Crystal & Symmetry & Case & Method & Result \\
\hline
barium calcium titanium oxide (BaCaTi2O6) & Amm2 & - & TASK & calculated Eg^dir − Eg (TASK) 0.76 eV \\
AgZn2InTe4 & I-42m & - & DFT-r2SCAN & lightest principal electron mass 0.10 mₑ; largest principal value of the conduction-band effective mass tensor 0.11 mₑ; interband spacing to the next-higher band at the electron band edge 1.36 eV; minimum energy separation to the next conduction band for states near the CBM 1.26 eV; energy of the lowest opposite-spin conduction state above the conduction band minimum 0.00 eV; mh* along the lightest direction 0.48 mₑ \\
Au2HgSiTeSe3 & Cm & - & r2SCAN+rVV10 & crystal density 7.96 g/cm3; energy above the convex hull of competing phases 152 meV per atom; atomisation energy per atom 3.10 eV/atom \\
InAsSe & Pbam & temperature: 300, grain: 20 & r2SCAN+rVV10 & c-axis lattice thermal conductivity at room temperature from the Boltzmann transport equation with r2SCAN 10.64 W/(m K) \\
MgSnP2 & I-42d & gap: HSE06, wavelength: 589, thickness: 500 & an independent-particle absorption spectrum (r2SCAN, shifted to HSE06's gap) & calculated absorption onset relative to the band gap 0.10 eV; index of refraction at 589 nm 3.18; birefringence (λ = 589 nm) 0.075 \\
CdMgSi2As4 & I-4 & - & DFT-r2SCAN & formation enthalpy -0.32 eV/atom \\
cerium hafnium oxide (Ce5Hf2O12) & C2/m & - & DFT-r2SCAN & average volume per atom 15.1 Å3/atom \\
Th4B2C4O(40-3) slab & C2/m & - & DFT-r2SCAN & surface energy γ 1.45 J m-2 \\